{"compound": "orthorhombic HfNbC", "space_group": "Pmn2_1", "system": "dilute limit of Sr doping", "method": "r2SCAN", "ΔH_sol(Sr) [eV]": 4.10, "dissolution energy of strontium at saturation [eV]": 4.10, "Sr solute misfit volume ΔV [Å^3]": 8.8}
{"compound": "rhombohedral Hf4C3N", "space_group": "R-3m", "system": "dilute limit of Sr doping", "method": "r2SCAN", "ΔH_sol(Sr) [eV]": 1.96, "dissolution energy of strontium at saturation [eV]": 2.42, "Sr solute misfit volume ΔV [Å^3]": 9.9}